At the PBEsol on HSE06 geometries level, a Sn dopant on a Hf site paired with a W dopant on a Hf site in monoclinic HfO2 (space group P21/c, no. 14) (charge +1, spin 1/2, about C1 symmetry, nucleus: W with 7 O at 1.93 to 2.21 Å, part of the defect and with the most spin) shows a N↑ − N↓ in the atom's Voronoi cell of 0.677 electrons.